Computed values

Within optB88-vdW, the neutral O$_{i}$ defect in TiBr$_2$I [Amm2, #38] (32-atom cell, from the pure elements) (remark: doubtful: it includes the strain energy of another functional's geometry) is found to have an E$_{form}$ of -2.72 eV.
The neutral In$_{Sb}$ defect (next to 4 In) in In$_3$Ga$_3$As$_2$Sb$_4$ [Cm, #8] (36-atom cell, from the pure elements) was studied in r²SCAN (remark: doubtful), where its E$_{form}$ equals 1.39 eV.